Simulation summary

Crystal & Space group & System & Method & Remark & Result \\
\hline
aluminum nitride (AlN) & - & aluminum-site zinc next to aluminum-site magnesium, charge +1, spin 3/2, about C1 symmetry, nucleus: N with 2 Al at 1.87 Å, 1 Zn at 2.00 Å and 1 Mg at 2.04 Å, 3.31 Å from the atom with the most spin & DD-PBE0 on HSE06 geometries & the ground state is unsure & isotropic ¹⁴N hyperfine coupling a 4.43 MHz; axial ¹⁴N hyperfine coupling b (A∥ = a + 2b) 8.31 MHz; quadrupole coupling eQVzz/h of ¹⁴N 4.77 MHz; net spin on the atom (in its Voronoi cell) 0.549 electrons \\
hydroxylated α-Al2O3(0001), with 15.3 bridging OH per nm² & - & C atom (in C9H24N3Zr; bonded to 3 H and N; one of 3 alike) of the adsorbed product of the step O-H* + Zr(NEtMe)4 → O-Zr(NEtMe)3* + HNEtMe, coverage 0.73 per nm² & PBEsol ΔSCF on r²SCAN+rVV10 geometries & not checked against measurements; the product may have lower forms & core-level C 1s binding-energy shift (relative to C bonded to 3 H and N in gaseous Zr(NEtMe)4, a mean over 4 such atoms) -1.41 eV \\
tungsten carbide (WC) & P-6m2 & bound He–vacancy pair, with the vacancy on the W site,, He next to 6 C and 8 W & RPBE on rescaled r²SCAN geometries & not checked against measurements & binding energy of interstitial He to the vacancy (positive if they attract, without zero-point energy) 4.06 eV; binding energy of interstitial He to the vacancy (positive if they attract, with zero-point energy from r2SCAN) 4.08 eV \\
low-cristobalite SiO2(101) with 4.9 single silanol groups per square nanometre & - & reaction O-Ni(EtCp)* + H2O → O-Ni(OH)* + EtCpH (co-reactant's ligand exchange; following O-H* + Ni(EtCp)2 → O-Ni(EtCp)* + EtCpH; the grafted Ni is bonded to one O and one OH of the surface), 1.63 nm² cell & transition-state theory on ωB97M-V//r²SCAN+rVV10 & r2SCAN+rVV10 missed its lab check on barriers; a lower path may exist; the products lie above the transition state & log10 of the rate constant of crossing the barrier in s⁻¹ (from the adsorbed state, 300 °C) 2.1; log10 of the rate constant of crossing the barrier in s⁻¹ (from the adsorbed state, 400 °C) 3.6 \\
Ir atom inserted into amorphous Ta2O5 & - & charge 0, mean over cells' lowest sites & PBEsol on r²SCAN geometries & not checked against measurements; a learned potential made the glass & solution energy (against bulk Ir) 3.60 eV; solution energy (against a free Ir atom) -4.77 eV \\
clean Ag(111) & - & band of the symmetric Si-C stretch of CH3 bonded to Si (one mode per cell) at the reacting site after the step SiMe3(NMe2) → SiMe3* + NMe2*, 1.2 nm² cell & rev-vdW-DF2 & not checked against measurements; the product may have lower forms & infrared intensity (per cell, field normal to the surface) 8.9 km/mol \\
Mo(CO)5* on Si-terminated Mo5Si3(110) & - & - & rev-vdW-DF2 & a ligand is bound by another atom than usual & net Bader charge on the adsorbate -0.60 e; work function change on adsorption (one adsorbate per 1.68 nm²) 0.10 eV; highest harmonic wavenumber of the adsorbate 2026 cm-1 \\
clean GaN(10-10) slab & - & surface Ga atom (bonded to 3 N, and to O of the adsorbate; 0.1 Å above the adsorbate-free surface's top heavy atom) beside reacted RuO4 (split into O3Ru (on Ga and N) and O (on Ga)), coverage 1.01 per nm² & r²SCAN on r²SCAN+rVV10 geometries & other products may be lower & Bader charge of Ga (ground state) 1.66 e \\